First-principles data

Formula  Space group  Case  Functional  Remark  Result
TlMgF3  Pm-3m  -  DD-RSH-CAM  -  theoretical band gap energy E$_{g}$ from DD-RSH-CAM 6.59 eV
LaPrNi8Ru2  Pmmm  (120) surface  r²SCAN  -  surface formation energy 1.93 J/m²
Cu$_{4}$ZnGa$_{2}$GeS$_{8}$(001) surface  P-42m, no. 111  -  r²SCAN+rVV10  may be polar  surface formation energy 1.44 J/m²
Y$_{3}$In$_{2}$  P4/mbm, no. 127  -  r²SCAN  -  net spin moment 0.00 Bohr magnetons per atom